First-principles data

r²SCAN predicts that an O atom (bonded to 2 In and 2 Ga; 3.41 Å from the defect) at an O vacancy (charge +2; the missing O was bonded to 1 In, 1 Ga and 2 Zn; nearest metals Ga at 1.9 Å, In at 2.1 Å, Zn at 2.5 Å, Zn at 2.5 Å and In at 3.7 Å) in amorphous InGaZnO4 quenched at 3 K/ps (remark: such values missed their lab check; a learned potential made the glass) has a ¹⁷O quadrupolar coupling constant C_Q of -2.31 MHz and an EFG tensor asymmetry of 0.27.
HSE06 on r2SCAN geometries predicts that an O atom (bonded to 3 In and 1 Zn; 3.16 Å from the defect) at an O vacancy holding one H (charge +1; as H on metal; the missing O was bonded to 1 In and 2 Ga; nearest metals Ga at 1.8 Å, In at 2.0 Å, Ga at 2.7 Å, Zn at 3.2 Å and In at 3.3 Å) in amorphous In-Ga-Zn oxide (In:Ga:Zn = 2:1:1) (remark: such values missed their lab check; a learned potential made the glass) has a ¹⁷O quadrupolar coupling constant C_Q of 2.66 MHz.
LAK on r2SCAN geometries predicts that an O atom (bonded to 1 Ga and 3 Zn; 3.39 Å from the defect) at an O vacancy holding one H (charge -1; as H on metal; the missing O was bonded to 1 In and 2 Zn; nearest metals Zn at 1.9 Å, Zn at 2.3 Å, Zn at 2.9 Å, In at 2.9 Å and Zn at 3.3 Å) in amorphous phase of In-Ga-Zn-O with 1:1:2 cation stoichiometry (remark: such values missed their lab check; a learned potential made the glass; it may ionize in a larger cell; metals trap two of the electrons, and in HSE06 such forms are almost never as stable as charge +1; includes a lasting rearrangement of the glass) has a ¹⁷O quadrupolar coupling constant C_Q of 3.18 MHz.
LAK on r2SCAN geometries predicts that an O atom (bonded to 1 In, 2 Ga and 1 Zn; 2.83 Å from the defect) at an O vacancy holding one H (charge -1; as H on metal; the missing O was bonded to 3 Ga and 1 Zn; nearest metals Ga at 2.0 Å, Ga at 2.2 Å, Ga at 2.4 Å, Zn at 2.4 Å and Ga at 3.0 Å) in amorphous phase of In-Ga-Zn-O with 1:3:2 cation stoichiometry (remark: such values missed their lab check; a learned potential made the glass; it may ionize in a larger cell; metals trap two of the electrons, and in HSE06 such forms are almost never as stable as charge +1; includes a lasting rearrangement of the glass) has a ¹⁷O quadrupolar coupling constant C_Q of 1.43 MHz.
r²SCAN gives an O atom (bonded to 1 In and 2 Zn; 3.63 Å from the defect) at an O vacancy (charge +2; the missing O was bonded to 1 In and 3 Zn; nearest metals Zn at 1.9 Å, In at 2.1 Å, Zn at 2.2 Å, Zn at 3.1 Å and Zn at 3.2 Å) in amorphous In-Zn mixed oxide with a molar In-to-Zn ratio of 1:1 (remark: such values missed their lab check; a learned potential made the glass) a ¹⁷O quadrupolar coupling constant C_Q of 3.75 MHz and an EFG tensor asymmetry of 0.22.
LAK on r2SCAN geometries predicts that an O atom (bonded to 3 In and 1 Zn; 2.72 Å from the defect) at an O vacancy holding two H (charge +2; as one H on metal and a hydroxyl; the missing O was bonded to 4 In and 1 Zn; nearest metals Zn at 2.0 Å, In at 2.3 Å, In at 2.6 Å, In at 2.7 Å and In at 2.8 Å) in amorphous In-Zn mixed oxide with a molar In-to-Zn ratio of 5:1 (remark: such values missed their lab check; a learned potential made the glass) has a ¹⁷O quadrupolar coupling constant C_Q of 1.08 MHz.
HSE06 on r2SCAN geometries predicts that an O atom (bonded to 1 In and 3 Zn at 1.99 to 2.11 Å) in amorphous phase of In-Ga-Zn-O with 3:1:2 cation stoichiometry (quenched structure 4, no defects) (remark: such values missed their lab check; a learned potential made the glass) has a ¹⁷O quadrupolar coupling constant C_Q of -2.75 MHz.
r²SCAN gives an O atom (bonded to 2 In and 1 Ga; 3.90 Å from the defect) at interstitial H (charge -1; as H on metal; nearest metals In at 1.8 Å, Ga at 1.9 Å, Zn at 3.3 Å, In at 3.4 Å and In at 3.4 Å) in amorphous phase of In-Ga-Zn-O with 2:2:1 cation stoichiometry (remark: such values missed their lab check; a learned potential made the glass; usually not the lowest form at this charge; includes a lasting rearrangement of the glass) a ¹⁷O quadrupolar coupling constant C_Q of 3.39 MHz and an EFG tensor asymmetry of 0.78.
r²SCAN predicts that an O atom (bonded to 3 In and 1 Zn; 3.44 Å from the defect) at interstitial H (charge -1; as a hydroxyl; nearest metals Zn at 2.6 Å, In at 2.6 Å, In at 2.7 Å, Ga at 2.8 Å and Ga at 3.1 Å) in amorphous phase of In-Ga-Zn-O with 4:2:3 cation stoichiometry (remark: such values missed their lab check; a learned potential made the glass; it may ionize in a larger cell; metals trap two of the electrons, and in HSE06 such forms are almost never as stable as charge +1) has a ¹⁷O quadrupolar coupling constant C_Q of 4.04 MHz and an EFG tensor asymmetry of 0.08.
HSE06 on r2SCAN geometries gives an O atom (bonded to 4 In at 2.11 to 2.26 Å) in glassy In2O3 (quenched structure 1, no defects) (remark: such values missed their lab check; a learned potential made the glass) a ¹⁷O quadrupolar coupling constant C_Q of 1.88 MHz.
HSE06 on r2SCAN geometries gives an O atom (bonded to 3 In; 3.96 Å from the defect) at an O vacancy holding one H (charge -1; as H on metal; the missing O was bonded to 4 In; nearest metals In at 1.8 Å, In at 2.0 Å, In at 2.6 Å, In at 2.8 Å and In at 3.4 Å) in amorphous phase of In-Ga-Zn-O with 4:1:1 cation stoichiometry (remark: such values missed their lab check; a learned potential made the glass; it may ionize in a larger cell; metals trap two of the electrons, and in HSE06 such forms are almost never as stable as charge +1) a ¹⁷O quadrupolar coupling constant C_Q of 4.54 MHz.
r²SCAN predicts that an O atom (bonded to 2 In and 1 Ga; 3.89 Å from the defect) at an O vacancy holding two H (charge +2; as one H on metal and a hydroxyl; the missing O was bonded to 1 In and 3 Zn; nearest metals Zn at 1.8 Å, In at 2.0 Å, Zn at 2.4 Å, Zn at 2.4 Å and In at 3.6 Å) in amorphous phase of In-Ga-Zn-O with 5:1:6 cation stoichiometry (remark: such values missed their lab check; a learned potential made the glass; includes a lasting rearrangement of the glass) has a ¹⁷O quadrupolar coupling constant C_Q of 2.38 MHz and an EFG tensor asymmetry of 0.71.